Q: What does HISS give for the (11-20) surface of IrNi2Sb6 (iridium nickel antimonide) (space group P-31m, trigonal) (13.3 Å thick film)?
A: The computed E_g is 0.00 eV.

Q: What does HSE06 give for Ti2Hf2C3N (space group R-3m, rhombohedral)?
A: The computed E_g is 0.00 eV.

Task: estimate the HISS result for the (11-20) surface of Cd3Mg2SSe4 (space group R3m, rhombohedral) (4.2 Å thick film).
Answer: computed E_g 3.64 eV

Q: What does r²SCAN+rVV10 give for the (010) surface of ZrTiN (space group C2/m) (9.5 Å film)?
A: The computed E_g is 0.00 eV.

Task: estimate the PBEsol result for the (110) surface of intermetallic MnFe2CoNi2 (space group P4/mmm, tetragonal) (6.9 Å thick film).
Answer: computed E_g 0.00 eV

Q: What does vdW-DF3-opt2 give for Y2Te3 (yttrium telluride) (space group Fddd, orthorhombic)?
A: The computed E_g is 0.57 eV.

Task: estimate the HSE06 result for the (10-10) surface of GdLa2O3 (gadolinium lanthanum oxide) (space group P-3m1, trigonal) (6.1 Å thick film).
Answer: computed E_g 0.00 eV

Task: estimate the WC result for double perovskite ZrLa2MgO6.
Answer: computed E_g 4.25 eV

Task: estimate the HSE06 result for the (110) surface of AgScSrSSe2 (space group Cmcm, orthorhombic) (7.7 Å thick film).
Answer: computed E_g 2.65 eV

Q: What does HSE06 give for the (11-20) surface of AlHgSCl (space group P3m1, trigonal) (3.6 Å thick film)?
A: The computed E_g is 3.27 eV.

Q: What does AM05 give for the (100) surface of MnAg3Se4 (manganese silver selenide) (space group I-42m, tetragonal) (11.7 Å thick film)?
A: The computed E_g is 0.00 eV.

Task: estimate the HISS+SOC result for LaAs2 (space group P21/c).
Answer: computed E_g 0.56 eV